First-principles data

## O2I [P2_1/c], neutral O vacancy defect (Vac(O)) (site 1 of 4), simulation box of 24 atoms
HISS results
calculated widest band gap in the vicinity of the Fermi level: 3.016 eV
calculated E_LUMO − E_HOMO: 3.016 eV

## Al2SiO5 [Pnnm], Ga substituting for Si, 1 in 4
SevenNet-0 (machine-learned potential) results
energy of substitution: 4.58 eV

## K2AlH5 [P4/mmm], neutral Cu interstitial, 32-atom cell, from the pure elements
PBEsol+D3(BJ) results
remark: doubtful: it includes the strain energy of another functional's geometry
energy of formation: 2.27 eV

## TaZr5Sb2 [C2/c], neutral Ta on the Zr site (Ta(Zr)) (6-fold site), relative to the pure elements, supercell of 32 atoms
PBEsol results
energy of formation: 0.91 eV

## Cu2CaGeS4 [I-42m]
r2SCAN+rVV10 results
cell volume per atom: 20.0 Å^3/atom

## Al6GaP4As3 [R3m], neutral interstitial H atom (H(i)), simulation box of 42 atoms
LDA results
remark: doubtful
net spin magnetic moment per cell: 0.002 Bohr magnetons
maximum atom-resolved spin moment: 0.000 Bohr magnetons

## AlZn2AgSe4(1 0 0) surface [I-42m], t_film = 14.4 Å
HISS results
calculated Eg (direct): 2.402 eV

## Ni3Mn(1 0 0) surface [I4/mmm], t_film = 5.2 Å
PBEsol+DMFT results
remark: not the ground state
calculated band-gap energy: 0.00 eV
measured: bulk Ni3Mn (ordered fcc, Pm-3m): band gap = 0 eV (metallic, no gap)

## SnPb3Se3Te(1 1 0) surface [P4mm], t_film = 12.6 Å
r2SCAN results
⟨dNN⟩: 2.853 angstrom
film thickness t from the outermost nuclear positions: 9.564 angstrom
smallest interatomic separation: 2.784 angstrom

## CrNaCs2F6(1 1 0) surface [Fm-3m], t_film = 12.2 Å
r2SCAN results
net spin moment: 0.30 μB per atom

## AuCu3Ag2I8 [C2]
r2SCAN results
crystallographic density Dx: 5.761 g/cc
⟨dNN⟩: 2.626 angstrom
unit-cell edge length a: 8.767 angstrom
b lattice parameter: 12.12 angstrom
lattice constant c: 8.779 angstrom
angle β between the conventional lattice vectors a and c: 90.12 deg

## FeLaF6(0 0 1) surface [Fm-3m], t_film = 4.3 Å
PBEsol+U+SOC results
EA: 4.42 eV

## AlGa3Ca(1 0 0) surface [I4mm], t_film = 13.0 Å
OFR2 results
calculated band-gap energy: 0.00 eV

## Co2As2O7 [P1], neutral interstitial F atom (F(i)), relative to the pure elements, supercell of 33 atoms
PBEsol results
remark: not the ground state
energy of formation: -1.96 eV

## Nb2Ti3C2N3 [I4/mmm], O substituting for N (O(N)) (next to 2 Nb and 4 Ti), site fraction 1/15
PBEsol results
density of states N(E) averaged over approximately EF ± 0.4 eV: 0.385 states/eV per atom

## HfSSe [C2/m], sheet, 3 layers
mTASK results
EA: 4.58 eV

## CuI2O6 [P2_1/m], neutral O vacancy defect (Vac(O)) (site 3 of 4), relative to the pure elements, supercell of 36 atoms
MACE-MPA-0 (machine-learned potential) results
remark: doubtful: it includes the strain energy of another functional's geometry
energy of formation: 1.70 eV

## La3PAs2 [Immm], (100) surface, 8.6 Å film
HSE06 results
calculated band-gap energy: 0.65 eV

## GaAl7As4Sb4 [R3], neutral Al interstitial, 32-atom cell, from the pure elements
MACE-MPA-0 (machine-learned potential) results
energy of formation: 1.12 eV

## Ti2LaBaO6 [P4/mmm], neutral O vacancy defect (Vac(O)) (site 2 of 3), simulation box of 30 atoms
r2SCAN+D3(BJ) results
density of states N(E) averaged over approximately EF ± 0.4 eV: 0.325 states/eV per atom

## SnW2S4Se2, neutral Sn on the Se site (Sn(Se)) (8-fold site) in a sheet, simulation box of 27 atoms
LAK results
remark: doubtful
EA: 4.91 eV

## Gd2S3 [Pnma]
PBEsol+SOC results
maximum atom-resolved spin moment: 6.733 Bohr magnetons
max. abs. orbital moment on a single atom: 0.032 Bohr magnetons

## ZnNi8Ir2 [C2/m], Pt substituting for Ir (Pt(Ir)), site fraction 1/6
PBEsol results
energy of substitution: -0.07 eV

## Ag3Pt2Sc3(10-10) surface [P-62m], t_film = 12.5 Å
SG4 results
WF: 3.54 eV